DFT results

| Formula | System | Theory | Remark | Result |
|---|---|---|---|---|
| thermal ALD of TiSi2 on Si-terminated C54-TiSi2(111) from TiCpCl3, then SiHCl3, then H2 | doses: 10 Pa for 2 s then 100 Pa for 10 s then 100 Pa for 10 s, with 5 s purges | a mean-field microkinetic model on r2SCAN+rVV10//rev-vdW-DF2 (worse than guessing on published processes) | this model missed its lab check; the model has no sink for the precursor's carbon, so any that stays limits growth; saturation is unsure, as dense layers rebuild the surface; no growth of TiSi2; that may be false, as this functional puts deposition too far uphill; the amount may depend on the film's assumed reach | net Si growth per cycle (100 °C) 0.00 atoms/nm²; net Ti growth per cycle (100 °C) 0.00 atoms/nm² |
| thermal ALD of TaSi2 on Si-terminated TaSi2(10-12) from TaBr5, then SiHCl3, then H2 | doses: 10 Pa for 2 s then 100 Pa for 10 s then 100 Pa for 10 s, with 5 s purges | a mean-field microkinetic model on rev-vdW-DF2 (worse than guessing on published processes) | this model missed its lab check; some by-products' volatility is assumed; saturation is unsure, as dense layers rebuild the surface; etching; that may be false, as this functional puts deposition too far uphill; the amount may depend on the film's assumed reach | net Si growth per cycle (400 °C) -7.5 atoms/nm²; net Ta growth per cycle (400 °C) -3.8 atoms/nm² |
| thermally activated (plasma-free) ALD of WSi$_{2}$ on tetragonal WSi$_{2}$(112) with Si termination, half-cycles in the order WO$_{2}$Cl$_{2}$, SiH$_{2}$Cl$_{2}$ | doses: 10 Pa for 2 s then 100 Pa for 10 s, with 5 s purges | a mean-field microkinetic model on rev-vdW-DF2 (worse than guessing on published processes) | this model missed its lab check; some by-products' volatility is assumed; saturation is unsure, as dense layers rebuild the surface; no growth of WSi2, with solid SiO2 favoured; that may be false, as this functional puts deposition too far uphill | net Si growth per cycle (100 °C) 0.00 atoms/nm²; net W growth per cycle (100 °C) 0.00 atoms/nm²; net Si growth per cycle (200 °C) 0.00 atoms/nm²; net W growth per cycle (200 °C) 0.00 atoms/nm² |